Simulation summary

Ga diffusion along the coincidence interface of Ru(0001) with Ti-terminated TiN(111), matched at 16:13 surface cells, rotated by 13.9°, TiN strained by 0.3% and 0.3% | DFT-PBEsol (remark: the same calculation in r2SCAN missed its lab check; an idealized interface) | migration barrier of the Ga_Ru–V_Ru complex in the [2-1-10] direction: 2.26 eV | migration barrier of the Ga_Ru–V_Ru complex in the [01-10] direction: 2.26 eV